{"compound": "monoclinic V6Ti6N11", "space_group": "C2/m, No. 12", "method": "r2SCAN", "remark": "the magnetic order is undecided", "maximum local moment m_max [μB]": 1.14, "magnetic polarization J [T]": 0.10, "absolute DOS spin polarization at EF [%]": 0.00, "energy of the lowest non-ferromagnetic order relative to the ferromagnetic state [meV per magnetic atom]": -42}
{"compound": "SrCeBiAuO6", "space_group": "Pm", "system": "(100) surface", "method": "r2SCAN", "remark": "may be polar", "specific surface energy [J/m²]": 0.83}